Compound; System; Theory; Remark; ²⁵Mg HFC principal component A_ii (smallest in magnitude) [MHz]; ²⁵Mg HFC principal component A_ii (middle in magnitude) [MHz]; Principal value of A(²⁵Mg) with the greatest magnitude [MHz]
B1 MgO; Ag_Mg, charge 0, spin 1/2, about D4h symmetry, nucleus: Mg with 6 O at 1.99 to 2.12 Å, 4.25 Å from the atom with the most spin, mean of 4 alike; hybrid DFT (HSE06); the isotropic part lacks core polarization; -0.53; -0.53; -1.08